Calculated properties

At the DFT-r2SCAN level, a Zn atom (bonded to 3 O; to 4 O without the defect; 2.28 Å from the defect) at an O vacancy holding one H (charge +1; as H on metal; the missing O was bonded to 1 Ga and 2 Zn; nearest metals Zn at 1.9 Å, Ga at 1.9 Å, Zn at 2.3 Å, Zn at 3.5 Å and In at 3.6 Å) in amorphous oxide with a metal composition of In:Ga:Zn = 1:1:4 (remark: not checked against measurements; a learned potential made the glass; without the cell's charged background, about 0.2 eV higher per unit of positive charge; with the core hole its sign may differ) shows a ΔE_B(Zn 1s, initial state) with respect to the pristine-film Zn average of 0.59 eV and a defect-induced initial-state shift in the Zn 1s binding energy of the same atom of 1.02 eV.
According to rev-vdW-DF2//r2SCAN+rVV10, the reaction In(CH3)3* → In vacancy + In(CH3)3(g) at a top In atom (originally bonded to 6 F) on (01-12) surface of InF3 (1.17 nm² cell) (remark: not checked against measurements; a state may be metastable) has an E_des of the etch product of 1.89 eV.
At the one-shot HSE06 on r2SCAN+rVV10 orbitals and geometries level, a freestanding (01-12)-oriented α-Al2O3 (corundum structure, R-3c) film 3 cation layers thick (indexed on a 4.8 × 4.8 × 13.0 Å cell, bare) (remark: not checked against measurements; the k-mesh can miss a band edge) shows an E_vac − E_VBM at the surface with the higher E_vac of 8.56 eV, an IP (surface with the lower vacuum level) of 6.68 eV, a depth of the conduction band minimum below the higher of the two surface vacuum levels of 3.54 eV, an electron affinity (EA) on the lower-vacuum-level side of 1.66 eV and a calculated band gap (counting any surface states) of 5.02 eV.
At the ωB97X-D3(BJ) level, gaseous SiF2(NEtMe)⁻ (singlet, anion of: (ethylmethylamido)difluorosilicon) shows an E_ZPE of 3.133 eV.
At the rev-vdW-DF2//r2SCAN+rVV10 level, MoCl5 adsorbed on a full inhibitor layer of butylphosphonic acid (bound by BuPO3H2 → PC4H10O3* + ½ H2; 5.9 per nm²), less one molecule per cell, on clean Mo(110) (1.54 nm² cell) (remark: not checked against measurements; the adsorbed precursor is ionized, so this holds only at about one per cell; the reference layer relaxed to a lower form) shows an energy of molecular adsorption, with negative values meaning bound of -1.84 eV.
At the HSE06-D3(BJ)//r2SCAN+rVV10 level, the reaction BH3(g) → BH2* + H* (dissociative adsorption; BH2 goes to the Ge rest atom and H to the Ge adatom) at an adatom and the nearest rest atom (bare Ge and bare Ge) on adatom-reconstructed clean Ge(111)-2×2 (1.66 nm² cell) (remark: not checked against measurements; other bonds change too) shows an energy of reaction, from isolated reactants to product of -0.74 eV.
According to r2SCAN+rVV10, a free-standing (101) film of 8 cation layers cut from polar orthorhombic (Pca21) HfO2 (polar axis c, with 1 × (O²⁻ added on the positive face and O²⁻ taken off on the negative face) per 36 Å² cell) (remark: not checked against measurements) has a bulk-normalized polar displacement at the slab center (component along the bulk polarization) of 185 %, an absolute in-plane polar displacement of the cations with respect to the anions at mid-film of 0.341 Å and a polar shift of the cation sublattice against the anion sublattice at the slab center, toward the positive face of 0.408 Å.
According to r2SCAN+rVV10, the band of the Si-H stretch of SiH bonded to three Si (3 modes per cell) at the reacting site before the step Cl* + H* → HCl(g) (at two bonded surface atoms (Si-Cl and Si-H)) on otherwise H-saturated Si(110) surface (1.3 nm² cell) has a harmonic vibrational frequency of the band's lowest mode of 2152 cm⁻¹ and a maximum harmonic wavenumber among the band's modes of 2175 cm⁻¹.
At the RPBE//r2SCAN+rVV10 level, the reaction Hf-N-H* + TaCl5 → Hf-N-TaCl4* + HCl (next cycle's ligand exchange; following N-H* + HfCl4 → N-HfCl3* + HCl and then N-HfCl3* + NH3 → N-HfCl2(NH2)* + HCl and then N-HfCl2(NH2)* + NH3 → N-HfCl(NH2)2* + HCl and then N-HfCl(NH2)2* + NH3 → N-Hf(NH2)3* + HCl; the grafted Hf is bonded to one N and two NH2 of the surface) on β-Si3N4(0001), surface coverage 6.0 NH2 nm⁻² and 6.0 NH nm⁻² (1.50 nm² cell) (remark: not checked against measurements; other bonds change too) shows a reactant adsorption energy (negative if bound) of -0.91 eV.
At the RPBE on rescaled rev-vdW-DF2 geometries level, inward diffusion of C at the Rh(100) surface (1.7 C atoms/nm², from its most stable site up to 2.15 Å deep to that 2.15 to 4.3 Å deep) shows an overall ΔE‡ (no ZPE correction) of 1.63 eV.
According to HSE06+D3(BJ)//r2SCAN+rVV10, an isolated Mo adatom on single-layer WS2 (unreacted with the surface) (remark: the same calculation in r2SCAN+rVV10 missed its lab check) has an adatom binding energy E_b, free-atom reference (positive = bound) of 1.05 eV.
At the r2SCAN+rVV10 level, the etch step (*O)SnF3 + HF(g) + H2O(g) → *OH + H2O(g) + SnF4(g) (HF breaking the last Sn-O back bond, with H2O as the proton's relay; once the site has reacted with 2 HF; Sn in place of the reacting Si atom; the site also has a dative bond to *OH) on SiO2(101) surface in the α-cristobalite phase with a silanol number of 4.9 OH/nm² (single silanols) (1.63 nm² cell) (remark: not checked against measurements) shows a ΔE_rxn (separated reactants → separated products, best site found) of 1.05 eV.
At the DFT (LDA) level, the P21/c monoclinic phase of Hf0.5Zr0.5O2 with Si dopants occupying 6.25% of cation sites (clamped to the polar phase's (001) plane at +1% biaxial strain, in its own lowest orientation, one quasi-random Hf15Zr15Si2O64 cell) (remark: not checked against measurements) shows a shortest pseudocubic lattice parameter of 5.029 Å, an intermediate pseudocubic lattice constant of 5.098 Å and a maximum pseudocubic lattice parameter of 5.279 Å.
At the a mean-field microkinetic model on optB88-vdW//rev-vdW-DF2 (worse than guessing on published processes) level, TiSi2 growth on silicon-terminated C49-TiSi2(021) (indexed with a < c < b) by thermal ALD with sequential TiBr4 and Si2H6 pulses (doses: 10 Pa for 2 s then 100 Pa for 10 s, with 5 s purges) (remark: this model missed its lab check; some by-products' volatility is assumed; no growth of TiSi2; that may be false, as this functional puts deposition too far uphill; not yet steady) shows a net growth per cycle (GPC) of Si at 100 °C of 0.0073 atoms/nm² and a net growth per cycle (GPC) of Ti at 100 °C of 0.00 atoms/nm².
At the PBEsol on r2SCAN geometries level, a single interstitial Al atom in a-La2Si2O7 (charge +1, mean over cells) (remark: not checked against measurements; a learned potential made the glass; a saddle is unconfirmed; a lower path may be missing) shows an activation barrier for moving 10 Å from the ground-state site of 3.47 eV.
According to PBE0-D3(BJ)//ωB97X-D3(BJ), dissociative ionization of gaseous GeH2(PH3) into GeH(PH3) + H⁺ + 2 e⁻ by electron impact (remark: not checked against measurements) has a thermochemical threshold at 0 K of 16.44 eV.
According to RPBE on rescaled rev-vdW-DF2 geometries, N_Ni in NiAl(100) (Al-terminated, site depth 1.4 Å) (N relaxes off the site) (remark: the same calculation in rev-vdW-DF2 missed its lab check on pure metals) has an energy of segregation from the corresponding site 4.3 Å deep to this site (negative if favorable) of -2.35 eV.
At the ωB97M-V//ωB97X-D3(BJ) level, dissociative electron ionisation of isolated CH2FCF3 to CF3CH2⁺ + F + 2e⁻ (cation rearranged) (parent molecule: 1,1,1,2-tetrafluoroethane) shows a thermochemical threshold at 0 K of 13.59 eV.
According to scalar-relativistic ωB97M-V, a pair of neutral Mg and Ar atoms in vacuum (lowest electronic state found, relative to the separate atoms) (remark: not checked against measurements) has a pair potential V(r) at r = 0.4 Å of 1056.1 eV, a pair potential V(r) at r = 0.45 Å of 785.8 eV, a pair potential V(r) at r = 0.5 Å of 580.5 eV, a pair potential V(r) at r = 0.6 Å of 333.2 eV, a pair potential V(r) at r = 0.7 Å of 205.7 eV and a pair potential V(r) at r = 0.8 Å of 135.9 eV.
At the RPBE level, grain-boundary Al in fcc Cu, S11 (113)[1-10] symmetric tilt boundary (one solute atom per 0.85 nm²) (remark: only its sign in r2SCAN was checked against measurements) shows a Rice-Wang change in cleavage work per impurity atom (negative when embrittling), impurity at its minimum-energy site on either cleaved surface of 0.07 eV.
At the DFT-HSE06 level, V_Zn in ZnGaInO4 (No. 10) (Ga and Zn ordered in rows, charge +1, spin 1/2, about C1 symmetry, nucleus: O with 1 O at 1.32 Å and 1 In at 2.37 Å, part of the defect and with the most spin) (remark: the state is in doubt) shows an isotropic part of the ¹⁷O hyperfine tensor of -54.9 MHz, a uniaxial hyperfine constant b of the oxygen-17 nucleus (A∥ = a + 2b) of -99.4 MHz, a quadrupolar coupling constant χ of oxygen-17 of 18.2 MHz, an EFG asymmetry (V_xx − V_yy)/V_zz of 0.62, an integrated spin magnetization in the atom's Voronoi volume of 0.579 electrons and a s-projected spin magnetization within the atom's PAW sphere of 0.011 electrons.
At the ωB97M-V without VV10//ωB97X-D3(BJ) level, gaseous Si(SiMe3)F2 (name: difluoro(trimethylsilyl)silicon) shows an electric dipole moment of 3.09 D.
According to r2SCAN + T-matrix and Boltzmann transport, a vacancy on C's site in 4H-SiC (P63mc) (4H polytype, quasi-cubic (k) C site, charge +2, no free-carrier scattering, averaged over directions) (remark: this method missed its lab check on dopants that give free carriers; the defect's scattering is probably a little low; a lower structure may have been missed; this charge state may not be the stable one) has a phononic thermal conductivity at 300 K with 1 × 10¹⁷ defects per cubic centimeter of 427 W m-1 K-1, a phononic thermal conductivity at 300 K with 1 × 10¹⁸ defects per cubic centimeter of 413 W m-1 K-1, a phonon thermal conductivity at 300 K and a defect density of 1 × 10¹⁹ cm⁻³ of 337 W m-1 K-1 and a k_ph (300 K, defect conc. 1e20 cm⁻³) of 188 W m-1 K-1.
At the r2SCAN ΔSCF on r2SCAN+rVV10 geometries level, an N atom (bonded to 2 C, and to Zr of the surface) of intact adsorbed pyridine on hydroxylated m-ZrO2(-111) at a bridging OH coverage of 4.5 nm⁻² (coverage 0.75 per nm²) (remark: not checked against measurements) shows a core-level N 1s binding-energy shift (relative to N bonded to 2 C in gaseous pyridine) of -0.08 eV, an initial-state part of the N 1s shift (relative to N bonded to 2 C in gaseous pyridine) of 1.32 eV and a final-state (screening) part of the N 1s shift (relative to N bonded to 2 C in gaseous pyridine) of -1.40 eV.
According to r2SCAN ΔSCF, a Ga atom (with a share of the trapped electrons; neighbours O at 1.85, 1.87 and 1.90 Å; nearest metal In at 2.57 Å; 3.33 Å from the defect) at interstitial H (charge -1; as a hydroxyl; nearest metals Ga at 2.4 Å, Ga at 2.5 Å, Zn at 2.6 Å, Zn at 2.7 Å and In at 2.8 Å) in amorphous oxide with a metal composition of In:Ga:Zn = 1:3:2 (remark: not checked against measurements; a learned potential made the glass; metals trap two of the electrons, and in HSE06 such forms are almost never as stable as charge +1; without the cell's charged background, about 0.2 eV higher per unit of positive charge) has a ΔE_B(Ga 2p) with respect to the pristine-film Ga average of -0.30 eV.
According to CCSD(T)//ωB97X-D3(BJ), the gas-phase dissociative ionization e⁻ + NEtMe → MeN=CH2 + CH3⁺ + 2 e⁻ (parent molecule: ethylmethylaminyl radical) (remark: not checked against measurements) has a thermochemical threshold at 0 K of 10.75 eV.
According to r2SCAN+rVV10, one H2O molecule in Si30C10O55H30 supercell representing OSG (SiCOH) with 1 terminal methyl per 3 Si (at one cell's bottleneck, centred 1.86 Å from the nearest atom of the undisturbed glass, closest contact H to O 1.91 Å, at the transition state) (remark: the glass is a bond-switching model) has a 7th highest harmonic eigenfrequency of the guest with the glass immobilised of 160 cm⁻¹ and a 8th highest harmonic eigenfrequency of the guest with the glass immobilised of 120 cm⁻¹.
According to CCSD(T)//ωB97X-D3(BJ), the gas-phase dissociative electron attachment e⁻ + phenol → Ph + OH⁻ (remark: not checked against measurements) has a thermochemical threshold at 0 K of 2.95 eV.
According to scalar-relativistic Hartree-Fock, a pair of neutral He and Zn atoms in vacuum (lowest electronic state found, head-on collision, by centre-of-mass energy) (remark: not checked against measurements) has an internuclear separation at closest approach for E = 1000 eV of 0.2251 Å and an internuclear separation at closest approach for E = 3000 eV of 0.126 Å.
At the r2SCAN+rVV10 level, orthorhombic antipolar HfO2 (space group No. 61, Pbca) containing silicon on 6.25% of its cation sites (clamped to the polar phase's (001) plane at +2% biaxial strain, in its own lowest orientation, one quasi-random Hf30Si2O64 cell) shows an effective coordination number (ECN) of Si of 3.9, a mean interatomic distance from Si to its bonded neighbors of 1.680 Å, an effective coordination number (ECN) of Hf of 6.7, a mean interatomic distance from Hf to its bonded neighbors of 2.143 Å, an effective coordination number (ECN) of O of 3.1 and a mean interatomic distance from O to its bonded neighbors of 2.083 Å.
At the r2SCAN+rVV10 level, Ba-doped monoclinic ZrO2 (P21/c) with Ba on 6.25% of cation sites and charge-compensating vacancies on 3.12% of O sites (clamped to the polar phase's (001) plane at 0% biaxial strain, in its own lowest orientation, one quasi-random Zr30Ba2O62 cell) shows a mean q_B(Ba) of 1.54 e, a mean q_B(Zr) of 2.67 e and a mean q_B(O) of -1.34 e.
According to r2SCAN-D4//rev-vdW-DF2, solid Pb(Me)4 (molecular crystal, space group Pa-3, 8 formula units per primitive cell) (remark: the same calculation in rev-vdW-DF2 missed its lab check on differences between like compounds; the crystal has an imaginary mode) has an electronic energy change on sublimation (no vibrational terms) of 52.6 kJ/mol, a ΔH_sub(298 K) of 45.1 kJ/mol and a ΔE_disp (D4 part of the static sublimation energy) of 32.7 kJ/mol.